First-principles data

NbP (niobium phosphide) in No. 109, (110) facet, 8.2 Å film | rSCAN | electron affinity (EA) 3.96 eV
Ag2Se in Cmcm, (100) surface, 4.5 Å film | LAK | electron affinity (EA) 3.51 eV
Sb2SeTe2, neutral vacant Se site in a sheet, 35-atom cell | DFT (PBE) (remark: doubtful) | electron affinity (EA) 4.37 eV
rock-salt MgS in Fm-3m, (110) surface, 9.2 Å film | r²SCAN+D3(BJ) | electron affinity (EA) 3.12 eV
In4TeSe2S in No. 8, sheet, 1 layer | r²SCAN+D3(BJ) (remark: doubtful) | electron affinity (EA) 4.07 eV
PbFCl-type barium hydride chloride, (100) facet, 4.4 Å film | PBE+D3 | electron affinity (EA) 1.66 eV
Ge4Si3C in No. 156, (11-20) facet, 9.5 Å film | PBE+rVV10L | electron affinity (EA) 4.49 eV
Al2GaP3 in No. 44, (100) facet, 5.8 Å film | HSE06@PBE | electron affinity (EA) 4.94 eV
Ga2AlInP4 in No. 8, (010) facet, 7.9 Å film | PBE+D3(BJ) | electron affinity (EA) 3.80 eV
coloradoite (mercury telluride), (110) facet, 14.1 Å film | LAK | electron affinity (EA) 4.61 eV [experiment: HgTe (F-43m): electron affinity = 5.5 eV]
ZrHf3Se8 in No. 12, sheet, 1 layer | PBE+D3(BJ) | electron affinity (EA) 5.03 eV
LaSO in No. 64, (110) facet, 10.7 Å film | DFT (PBE) | electron affinity (EA) 1.71 eV
MoWS2Se2 in No. 6, sheet, 1 layer | HSE06@PBE | electron affinity (EA) 3.49 eV
Si3N4 (silicon nitride), (0001) film, about 7 Å thick, with As for the outermost N | DFT (PBEsol) | electron affinity (EA) 4.20 eV
MoCrW2O12 in No. 8, sheet, 2 layers | vdW-DF-C09 (remark: doubtful) | electron affinity (EA) 6.65 eV
Be4Mg2P3N in No. 8, (010) facet, 7.0 Å film | vdW-DF-cx | electron affinity (EA) 3.34 eV
Pt2SnS6, sheet | DFT (PBEsol) | electron affinity (EA) 4.63 eV
Si3C2Ge in No. 44, (100) facet, 6.4 Å film | DFT (PBEsol) | electron affinity (EA) 4.80 eV
W4SSe7 in No. 8, sheet, 2 layers | rev-vdW-DF2 (remark: doubtful) | electron affinity (EA) 3.77 eV
BiSnSbTe4 in No. 160, sheet, 1 layer | WC | electron affinity (EA) 4.38 eV
FePTe3 in No. 148, sheet, 1 layer | rev-vdW-DF2 | electron affinity (EA) 4.88 eV
SnGeF4 in No. 4, sheet, 2 layers | DFT-LDA | electron affinity (EA) 2.89 eV
GaIn4P5 in No. 160, (11-20) facet, 6.2 Å film | DFT (r2SCAN) | electron affinity (EA) 4.55 eV
BiRb3, (0001) film, about 12 Å thick, with Cs for the outermost Rb | DFT (PBE) | electron affinity (EA) 1.84 eV
KO3Cl, (010) film, about 8 Å thick | HSE06@PBE | electron affinity (EA) 0.97 eV
GeSiO4 in No. 31, (100) facet, 7.0 Å film | DFT-LDA | electron affinity (EA) 6.24 eV
Sn2STe in Cm, (010) surface, 8.5 Å film | HSE06@PBE | electron affinity (EA) 3.61 eV
Ge2STe in Cm, (010) surface, 10.0 Å film | DFT-LDA | electron affinity (EA) 4.23 eV
MoWSTe3 in No. 26, sheet, 2 layers | DFT-LDA (remark: doubtful) | electron affinity (EA) 3.89 eV
cubic SbNa3, (110) facet, 10.7 Å film | DFT (PBE) | electron affinity (EA) 3.04 eV [experiment: SbNa3 (hexagonal, P63/mmc): electron affinity = 2.5 eV (n-type)]
NaBiF4 (sodium bismuth fluoride) in No. 166, (11-20) facet, 4.0 Å film | rSCAN | electron affinity (EA) 2.10 eV
SrBaO2 in No. 166, (11-20) facet, 3.8 Å film | DFT (r2SCAN) | electron affinity (EA) 0.91 eV